DFT results

At the DFT (r2SCAN) level, HfV2Ta6C6 (hafnium vanadium tantalum carbide) (space group Immm) shows a lattice constant a of 4.433 Å, a lattice constant b of 9.162 Å, a lattice constant c of 9.303 Å, a density of 12.64 g/cm³ and a mean distance to the nearest neighbour of 2.108 Å.
According to DFT-PBEsol, the Ga-Ni compound GaNi3 (space group R-3m) has a volume of 11.0 Å³ per atom.
According to DFT (LDA), the Fe-Ir-Ga-Al compound Fe2Ir4GaAl (space group P4/mmm) has a lowest optical phonon at the zone centre (negative if imaginary) of 85.62 cm⁻¹.
At the OFR2 level, Ce2N2Cl5 (space group Cmmm) (at 1 GPa) (remark: doubtful) shows a density of states within about 0.2 eV of the Fermi level of 1.148 states/eV per atom.
At the DFT-PBEsol level, Pt3Ti3Ge2Si (space group Imm2) shows a hole mass (harmonic mean over directions) of 0.685 m_e.
Experiment gives unstrained GeS (Pnma) a band gap of 1.6 eV. According to PBEsol0, orthorhombic GeS (+1.8% shear, axes [100] and [010]) has a calculated band gap of 2.35 eV.
At the rev-vdW-DF2 level, the Ru-Cu-Al compound Ru2CuAl6 (space group C2/m) (C2/m ordering) (remark: doubtful: it includes the strain energy of another functional's geometry) shows a formation energy of -0.29 eV per atom.
At the DFT (LDA) level, Ba3MoS6 (barium molybdenum sulfide) (space group C2/m) (remark: doubtful: it includes the strain energy of another functional's geometry) shows a formation energy of -1.42 eV per atom.